Simulation summary

amorphous Al2O3 with 7.2 OH per nm², reaction [C5H7O2]* + AlMe2(OiPr) → Me* + [C5H7O2]AlMe(OiPr)* (AlMe2(OiPr) = isopropoxodimethylaluminium) at a full inhibitor layer of acetylacetone (enol) (bound by Hacac + OH* → C5H7O2* + H2O; 3.6 per nm²), 1.11 nm² cell by HSE06-D3(BJ)//r²SCAN+rVV10 (remark: not checked against measurements; a higher saddle may lie on the way; an unconfirmed saddle; one patch of a glass that a learned potential made; the slab has a lower form) => transition-state energy (relative to the separated reactants) 0.79 eV, activation barrier (from the adsorbed state) 2.37 eV
amorphous SiBCN containing 8 atomic percent hydrogen (modeled as Si28B24N54C8H10), reaction Si-C + NH3 → Si-NH2 + H-C of one molecule with one Si-C bond, on average for 3 bonds taken as representative by r²SCAN on r²SCAN+rVV10 geometries (remark: barely checked against measurements; the glass is a bond-switching model; this glass's gap and easiest reactions may be those of defects; probably about 0.2 eV too low, to judge by coupled cluster on molecules; many such bonds gave no path; at some sites the attacked bond doesn't fully break; the search may have missed a lower form; at some sites a higher saddle may lie on the way; at some sites the H passes by way of another atom) => transition-state energy (relative to the free gas and the empty glass) 5.31 eV
amorphous Si3N4 with 4.3 NH2 and 4.3 NH per nm², reaction N-H* + HfCp(NMe2)3 → N-Hf(C5H5)(NMe2)2* + HNMe2 (HfCp(NMe2)3 = (cyclopentadienyl)tris(dimethylamido)hafnium) at a full inhibitor layer of pivalic acid (bound by tBuCOOH + NH2* → C5H9O2* + NH3; 3.4 per nm²), 1.16 nm² cell by r²SCAN+rVV10 (remark: not checked against measurements; from a constrained structure, not a true saddle; its edge-sharing tetrahedra may be unusually reactive; one patch of a glass that a learned potential made; the slab has a lower form) => transition-state energy (relative to the separated reactants) 9.48 eV, activation barrier (from the adsorbed state) 10.23 eV, shift of the transition-state energy by the inhibitor (inhibited less uninhibited surface, each at its best site) 9.96 eV
a-HfO2 slab with 6.7 surface OH per nm², reaction O-H* + Hf(NO3)4 → O-Hf(NO3)3* + HNO3, 1.19 nm² supercell by HSE06-D3(BJ)//r²SCAN+rVV10 (remark: r2SCAN+rVV10 missed its lab check on barriers; one patch of a glass that a learned potential made) => transition-state energy (relative to the separated reactants) -1.49 eV